Simulation summary

Crystal & Symmetry & System & Method & Remark & Surface energy [J/m2] \\
\hline
NiSb2 & Pa-3 & (001) surface, 6.2 Å film & PBEsol & - & 0.74 \\
Mg$_6$Ir$_2$Rh & P$\bar{3}$m1, trigonal & (10$\bar{1}$0) surface plane, 7.8-Å-thick slab & r2SCAN & - & 1.59 \\
Pb5SSe4 & I4/m & (110) surface, 13.6 Å film & N12 & doubtful: it includes the strain energy of another functional's geometry & 0.20 \\
In$_5$GaP$_6$ & C2, monoclinic & (1 0 0) surface plane, 12.3-Å-thick slab & SevenNet-0 (machine-learned potential) & - & 0.54 \\